First-principles data

isolated system of one neutral helium atom and one neutral mercury atom, lowest unrestricted SCF solution located / scalar-relativistic r2SCAN / expectation value of S² at a separation of 0.35 Å 2.00 / expectation value of S² at a separation of 0.4 Å 2.00 / expectation value of S² at a separation of 0.45 Å 0.00 / expectation value of S² at a separation of 0.5 Å 0.00 / expectation value of S² at a separation of 0.6 Å 0.00 / expectation value of S² at a separation of 0.7 Å 0.00